First-principles data

We ran r2SCAN+rVV10 on Cu3GaS4 (I-42m, no. 121) and found that its magnetization M is 0.00 Bohr magnetons per atom.